When NbCoRh2 (P4/mmm) is calculated with r²SCAN, the average Bader volume of Nb is 12.1 Å^3, the average Bader volume of Co is 11.5 Å^3 and the average Bader volume of Rh is 15.9 Å^3.